Calculated properties

At the RPBE//r2SCAN+rVV10 level, the etch step (*O)2SiF2 + HF(g) + H2O(g) → (*O)SiF3 + *OH + H2O(g) (HF breaking the Si-O back bond, with H2O as the proton's relay; once the site has reacted with 1 HF) on amorphous SiO2 surface bearing 1.4 free OH groups per square nanometer (at the Si atom initially bonded to two F (1.58, 1.58 Å) and two O (1.59, 1.61 Å), 1.61 Å bond cleaved, 1.45 nm² surface cell) (remark: r2SCAN+rVV10 missed its lab check on barriers; one patch of a glass that a learned potential made; one site of one small amorphous model; the surface is metastable, as it has a lower form) shows an E(TS) − E(adsorbed reactants) of 1.64 eV, a ΔE‡ measured from the separated reactants of 0.99 eV and a reverse barrier from the adsorbed products of 1.79 eV.